Calculated properties

Ni12Pr2Ge7 (No. 174) by r2SCAN (remark: 4f moments left out) -> net moment 0.0 μB/atom
Sn3CoGe8Te12 (No. 1) by r2SCAN -> net moment 0.0 μB/atom
In2LiS3Br (No. 166) by r2SCAN+rVV10 -> net moment 0.0 μB/atom
CuCa2Ge (No. 38) by r2SCAN -> net moment 0.0 μB/atom
Ti2CsOSe2 (No. 123) by r2SCAN -> net moment 0.0 μB/atom
Al4NiGd (No. 63) by r2SCAN -> net moment 0.0 μB/atom
CdCu2SiSeS3 (No. 8) by r2SCAN+rVV10 -> net moment 0.0 μB/atom
Sr2Ge (No. 225) by r2SCAN -> net moment 0.0 μB/atom
HgMgO2 (No. 166) by r2SCANh -> net moment 0.0 μB/atom
FeCoGe4 (Cmmm) by r2SCAN -> net moment 0.2 μB/atom
LiRbCl2 (No. 63) by r2SCAN -> net moment 0.0 μB/atom
Bi2Pb3Te2S4 (No. 166) by r2SCAN+rVV10 -> net moment 0.0 μB/atom